Calculated properties

| compound | case | theory | remark | result |
|---|---|---|---|---|
| amorphous SiO<sub>2</sub> with 4.1 OH per 100 Å² of surface | HfCl4 adsorbed on a full inhibitor layer of pivalic acid (bound by tBuCOOH + OH* → C5H9O2* + H2O; 2.8 per nm²), A = 1.45 nm² per cell | transition-state theory on r²SCAN+rVV10 | not checked against measurements; one patch of a glass that a learned potential made; the slab has a lower form; with estimated vibrations | activation energy of non-dissociative desorption at 250 °C (Arrhenius) 1.11 eV; log10(A<sub>des</sub> / s⁻¹) for molecular desorption at 250 °C 17.9; common logarithm of k<sub>des</sub> in s⁻¹ for the molecularly adsorbed species leaving intact at 150 °C 4.6; common logarithm of k<sub>des</sub> in s⁻¹ for the molecularly adsorbed species leaving intact at 250 °C 7.2; common logarithm of k<sub>des</sub> in s⁻¹ for the molecularly adsorbed species leaving intact at 350 °C 8.9 |
| a-Si<sub>3</sub>N<sub>4</sub> surface bearing 4.3 NH<sub>2</sub> groups and 4.3 NH groups per nm² | Mo(CO)6 adsorbed on a full inhibitor layer of hexafluoroacetylacetone (enol) (bound by Hhfac + NH2* → C5HO2F6* + NH3; 1.7 per nm²), less one molecule per cell,, A = 1.16 nm² per cell | transition-state theory on optB88-vdW//r²SCAN+rVV10 | not checked against measurements; one patch of a glass that a learned potential made; the slab has a lower form; with estimated vibrations | activation energy of non-dissociative desorption at 250 °C (Arrhenius) 0.78 eV; common logarithm of k<sub>des</sub> in s⁻¹ for the molecularly adsorbed species leaving intact at 150 °C 7.2; common logarithm of k<sub>des</sub> in s⁻¹ for the molecularly adsorbed species leaving intact at 250 °C 8.9; common logarithm of k<sub>des</sub> in s⁻¹ for the molecularly adsorbed species leaving intact at 350 °C 10.1 |